Computed values

We ran DFT-r2SCAN on HfO₂ with the monoclinic P21/c structure, Sc acceptors on 12.5% of the cation sublattice, O-site vacancies (3.12%) providing charge compensation (coherent with the (001) plane of the polar phase at +2% biaxial strain, in its own most stable orientation, one SQS supercell (Hf₂₈Sc₄O₆₂)) (remark: not checked against measurements) and found that its mean static dielectric constant at fixed strain is 17.3, its εr,⊥ (static, clamped), long axis and twofold axis in the film's plane is 18.8, its average high-frequency dielectric constant ε∞ is 4.46, its ε_min^S (static, smallest principal value) is 15.0, its middle eigenvalue of the static dielectric tensor at fixed strain is 17.8 and its largest principal static dielectric constant at fixed strain is 19.0.

When the gas-phase reaction ZnCl(hmds) → ZnCl + hmds (hmds: bis(trimethylsilyl)amido) is calculated with a collision-limit estimate on ωB97M-V//PBE0-D3(BJ) (remark: not checked against measurements; unsure, as CCSD(T) disagrees), the log10 of the upper-bound first-order rate constant (s⁻¹) in the high-pressure limit at 200 °C is -22.6, the log10 of the upper-bound first-order rate constant (s⁻¹) in the high-pressure limit at 300 °C is -15.3 and the log10 of the upper-bound first-order rate constant (s⁻¹) in the high-pressure limit at 400 °C is -10.1.

We ran r²SCAN+rVV10 on a shorted capacitor of tetragonal (P4mm) KNbO3 (001) between VO2-ended SrVO3(001) electrodes (17 cation planes thick, ending in KO, cubic perovskite SrVO3 strained to fit the film, abrupt single-domain model) (remark: the same calculation in HSE06 missed its lab check; sensitive to the k-mesh; sensitive to spin; carriers spilled into the film in r2SCAN+rVV10, so barriers and fields reflect a pinned band edge, not the interface) and found that its electron SBH at the interface on the tail side of the polarization vector is 0.06 eV, its electron barrier height for polarization directed toward the interface is -0.17 eV, its depth of the valence-band maximum below the electrode Fermi level (P away from the interface) is 1.93 eV and its hole barrier Φh at the interface with positive bound polarization charge is 2.15 eV.

We ran HSE06 ΔSCF on r²SCAN+rVV10 geometries on a surface Ga atom (bonded to 3 O, and to Co of the adsorbate; 1.9 Å below the adsorbate-free surface's top heavy atom) beside intact adsorbed CoCp(CO)2 on clean amorphous InGaZnO₄ (areal coverage of 0.86 per square nanometer) (remark: its lab check passed, but had no case like this; one small patch, and a learned potential made the glass; its calibration, in a metal, may not carry over; a bond of the surface opens) and found that its Ga 2p3/2 core-electron binding energy (CEBE) from the adsorbate-free substrate's vacuum level on a scale anchored to one measured line is 1122.65 eV.

When initially clean NiAl(110) after adsorption of 1.1 O atoms per nm² (simulation cell with a 0.92 nm² cross-section parallel to the surface) is calculated with rev-vdW-DF2//r²SCAN+rVV10 (remark: r2SCAN+rVV10 missed its lab check on level shifts), the Φ is 4.96 eV and the ΔWF vs. unmodified surface is 0.07 eV.

We ran harmonic transition-state theory on RPBE//rev-vdW-DF2 on cyclo[CH(O)CH₂CHCHCHCH]* → cyclo[CCH₂CH(O)CHCHCH]* + H* on Mo(110) and found that its log10 of the forward rate constant in s⁻¹ at 200 °C is 7.7, its log10 of the forward rate constant in s⁻¹ at 300 °C is 8.7, its log10 of the forward rate constant in s⁻¹ at 400 °C is 9.4 and its lg(k_rev/s⁻¹) at 300 °C, site-normalised, unit coverages is 4.7.

When hydrogen ingress at the (111) face of rhodium (θ_H = 14.2 nm⁻² (8 atoms/cell), least-bound adatom, IS: lowest on-surface minimum, FS: lowest subsurface minimum at depth ≤ 2.15 Å, rest of the adlayer still adsorbed) is calculated with BEEF-vdW on rescaled rev-vdW-DF2 geometries (remark: not checked against measurements), the overall ΔE‡ (no ZPE correction) is 0.75 eV.

When B on Si's site next to a vacancy of N in beta-Si3N4 (P63/m) (charge +2, Cs symmetry) is calculated with PBEsol at r²SCAN's lattice, the ⟨d(B–N)⟩ over 3 N neighbors of the defect B is 1.485 Å.